DFT results

dichromium phosphide (Cr₂P) (space group P2₁/m) by DFT-r2SCAN -> bulk modulus 57 GPa
K₂BiSbTe₄ (space group R-3m) by DFT-r2SCAN -> bulk modulus 28 GPa
La₄Cu₃RhO₁₂ (space group P2₁/c) by DFT-r2SCAN -> bulk modulus 161 GPa
MS2-lithium monoboride by DFT-r2SCAN -> bulk modulus 36 GPa